DFT results

Q: What does transition-state theory on optB88-vdW//r²SCAN+rVV10 (no better than guessing on published processes) give for the initial uptake of tetrakis(tert-butoxo)hafnium with no inhibitor on Cu(111) (bare) versus the hydroxylated monoclinic ZrO₂(1̄11) surface (4.5 bridging OH groups per nm²) (partial pressure of the precursor: 10 Pa) (remark: r2SCAN+rVV10 missed its lab check on sticking probabilities; first steps on ideal surfaces, not a film's selectivity; this approach missed its lab check on selectivity)?
A: The log10 of the uptake rate on Cu(111) over that on ZrO2 (150 °C) is -0.5.